Calculated properties

According to r2SCAN+rVV10, Cs5In(P2Se6)2 (P42/m) has an electron mass m* in the basal (ab) plane of 0.95 m_e and an electron mass parallel to the c-axis of 0.72 m_e.
At the r2SCAN+rVV10 level, CsInSb (C2/m) shows an energy spacing of the two uppermost valence bands of 0.50 eV.
According to r2SCAN meta-GGA, ordered Ba0.5Sr0.5Pt2 (F-43m) has an interband ε2 at 3 eV of 8.6 and an interband ε2 at 5 eV of 7.5.
At the r2SCAN shifted to the HSE06 gap with spin–orbit coupling level, RaSrBiAt (R3m) shows a calculated absorption onset energy minus bandgap of 0.21 eV, a photon energy at which the direct absorption coefficient reaches 10 μm⁻¹ of 1.73 eV, a direct contribution to the absorption coefficient at 589 nm of 15 per μm and an ideal solar cell efficiency η (thickness L = 0.5 μm, direct absorption) of 20.3 %.
According to r2SCAN+U, Mn2CrTaO6 (R3) has a net spin moment of 0.00 Bohr magnetons per atom.
According to r2SCAN meta-GGA, half-Heusler HoAuPb has a DOS at EF of 0.034 per eV per atom.
At the r2SCAN meta-GGA level, ThPd2Si2 (I4/mmm) shows a mean Bader charge on thorium atoms of 1.89 e, a mean Bader charge on palladium atoms of -0.81 e and a mean Bader charge on silicon atoms of -0.14 e.
According to r2SCAN meta-GGA, ZrNi4Pt (F-43m) has a size of the spin moment per nickel atom with spin-orbit interaction included of 0.38 Bohr magnetons and a net spin magnetic moment including spin–orbit interaction of 1.38 μB per formula unit.
According to r2SCAN meta-GGA, BaSr2CaNi (P4/mmm) has a C11 of 31.6 GPa, a C12 of 10.6 GPa, a C13 of 13.8 GPa, a C33 of 28.9 GPa, a C44 of 12.6 GPa and a C66 of 10.9 GPa.
At the r2SCAN+rVV10 shifted to the HSE06 gap level, K2LiAsS4 (Fddd) shows a long-wavelength index of refraction of 1.97, an optical permittivity ε_opt of 3.88, a real part of the complex refractive index at 589 nm of 2.04, a long-wavelength refractive-index anisotropy of 0.040, a birefringence Δn at 589 nm of 0.050 and an Abbe's number of 18.
At the r2SCAN meta-GGA level, CaSiP2 (P41212) shows an average Bader volume of Ca of 14.2 Å^3, an average Bader volume of Si of 8.6 Å^3 and an average Bader volume of P of 30.9 Å^3.
According to r2SCAN meta-GGA, Cu4AgZn5 (P4/mmm) has a Cu 3d PDOS at EF (states/eV/Cu atom) of 0.069, an Ag 4d PDOS at EF (states/eV/Ag atom) of 0.037 and a Zn 3d PDOS at EF (states/eV/Zn atom) of 0.006.